Simulation summary

We ran r2SCAN+rVV10//rev-vdW-DF2 on the reaction Si2H6* → 2 SiH3* on Rh(211) precovered with 1.7 hfac per nm² (1.78 nm² cell, hfac: hexafluoroacetylacetonate) (remark: the same calculation in rev-vdW-DF2 missed its lab check on clean surfaces' barriers; an adsorbed state may be short-lived; only a state on top of the layer, and a chemisorbed one may have been missed; it may split as it lands; the layer has a lower arrangement that the search missed; the layer rearranges into a higher form than its reference, and a lower one may exist; the search may have missed a lower arrangement of the layer; the path may rise further; only an estimate, as no saddle converged; the slab's lower magnetic state isn't used) and found that its activation barrier from the adsorbed reactant is 0.08 eV.
When IrO–acac bond cleavage in IrO(acac)*, leaving IrO* and acac*, on Ir(100) (acac: acetylacetonate) is calculated with optB88-vdW//rev-vdW-DF2 (remark: the same calculation in rev-vdW-DF2 missed its lab check; the barrier may be too low, as DFT didn't follow the whole path), the activation barrier from the adsorbed reactant is 0.95 eV.